SnSbTe<sub>3</sub> (space group P2<sub>1</sub>/m, No. 11) / r²SCAN+rVV10 / bulk modulus B: 34 GPa
NiTc<sub>2</sub>Hf<sub>3</sub> (space group P4/mmm, No. 123) / DFT (r2SCAN) / heat of formation: -0.54 eV atom⁻¹
WCdMg<sub>2</sub>O<sub>6</sub> (space group P2<sub>1</sub>, No. 4) / an optimally tuned hybrid with spin-orbit coupling / computed energy band gap: 4.89 eV
Ni (space group Fm-3m), (110) surface, no spin / DFT (r2SCAN) / E<sub>vac</sub> − E<sub>F</sub>: 4.79 eV; vs expt.: work function 5.04 eV (fcc, single crystal, (110) face, photoemission)
MgZrN2 (space group I41/amd) / r²SCAN (on a learned potential's structures, which DFT didn't relax again where its forces were small, with any size correction from that potential's own relaxations) / diffusion barrier of interstitial copper along the most favourable path: 0.813 eV
TiZr<sub>2</sub>N<sub>3</sub> (space group Immm, No. 71) / DFT (PBEsol) / computed energy band gap: 0.00 eV
Ga<sub>5</sub>Ca (space group P6/mmm, No. 191), (20-21) surface plane / DFT-LDA / E<sub>vac</sub> − E<sub>F</sub>: 3.96 eV
PbSnTeSe (space group R3m) / r²SCAN+rVV10 / mass per unit volume: 7.26 g/cm³ / energy above the lowest-energy combination of other phases: 25 meV atom⁻¹ / cohesion energy: 3.38 eV atom⁻¹
La5Cu6 (space group Cmmm) / DFT (r2SCAN) / crystal elongation from the Wulff construction: 1.14 / flatness of the minimum-surface-energy crystal shape: 1.276 / dominant facet family's share of the equilibrium crystal shape (ECS) area: 39 % / weighted surface energy γ̄ (Wulff shape): 0.84 J m-2 / formation energy of a 5 nm nanoparticle: 0.011 eV atom⁻¹ / Wulff shape sphericity Ψ: 0.91
HfBaS<sub>3</sub> (space group Pnma, No. 62) / hybrid DFT (HSE06) / computed min. direct gap: 2.04 eV / computed band gap with SOC: 1.93 eV
RhPt3 (space group I4/mmm), neutral Rh vacancy / DFT (r2SCAN) / vacancy-induced change in total magnetic moment: -4.3 Bohr magnetons
Pb<sub>3</sub>MgLi<sub>5</sub> (space group P3m1, No. 156) / DFT (r2SCAN) / heat of formation: -0.30 eV atom⁻¹
IrNi<sub>5</sub> (space group C2/m, No. 12) / DFT (PBEsol) / heat of formation: 0.02 eV atom⁻¹
Hg2Ge2AsP3 (space group C2), interstitial H / the study of a defect in HSE06 (with r²SCAN's lattice and size correction) / H⁺ interstitial formation energy at the valence band edge with respect to gas-phase H<sub>2</sub> (HSE06 hybrid functional): 0.68 eV
Ca<sub>26</sub>SrF<sub>54</sub> (space group Fm-3m, No. 225) / DFT (r2SCAN) / volume: 13.5 A^3/atom
GaIn<sub>2</sub>P<sub>3</sub> (space group I-4m2, No. 119), (116) surface plane / DFT (r2SCAN) / IP: 5.45 eV